Computed values

1. amorphous InGaZnO4 (cooled at 3 K/ps), Ga atom (bonded to 5 O; 1.66 Å from the defect) at an O vacancy (charge +2; the missing O was bonded to 3 Ga; nearest metals Ga at 1.7 Å, Ga at 2.1 Å, Ga at 2.7 Å, Ga at 2.7 Å and In at 3.3 Å): DFT (r2SCAN) (remark: such values missed their lab check; a learned potential made the glass; includes a lasting rearrangement of the glass) C_Q(⁷¹Ga) -10.7 MHz, quadrupolar asymmetry parameter η_Q 0.65